DFT results

Compound; Space group; Case; Theory; Remark; Mo 3d XPS chemical shift relative to the defect-free host [eV]
2H-MoS₂; P6₃/mmc, hexagonal; C incorporated on the S sublattice next to N incorporated on the S sublattice (C(S)–N(S)), 2H polytype, at the measured lattice, charge -1, atom: Mo with 1 C at 2.02 Å, 1 N at 2.04 Å and 4 S at 2.38 to 2.39 Å, 2.0 Å from the defect; PBEsol ΔSCF on r²SCAN geometries; such values missed their lab check, which had only other elements; -0.55